DFT results

compound	symmetry	theory	remark	net magnetic moment μ [μ_B/atom]
ThPt4Ge12	Im-3	r²SCAN	-	0.00
LiInSiTe4	I-4	r²SCAN+rVV10	-	0.00
anatase-type IrO2	-	r²SCAN	-	0.06
Sr3Ge2O3Te3	R3m	r²SCAN+rVV10	-	0.00
Pb2Ta3S6	R3m	DFT-LDA	-	0.00
CdPo	F-43m	r²SCAN+rVV10	-	0.00
Hg2In4SeS7	R3m	r²SCAN	-	0.00
Tl2(OH)Cl	P21/m	vdW-DF-cx	-	0.00
DyBiThO2	P4/nmm	r²SCAN	4f moments left out	0.00
Ti2In5	Cmmm	r²SCAN	-	0.00
Pt2B	P-3m1	r²SCAN+rVV10	-	0.00
Ba2Ca2Rh3H12	Fmmm	GGA-PBEsol	-	0.00
Ta2AuBe2	Immm	r²SCAN	-	0.00
ThRhH6	F-43m	r²SCAN	-	0.00
Li5B2H2	P-6m2	r²SCAN	-	0.00
AcInAlH	P3m1	r²SCAN	-	0.00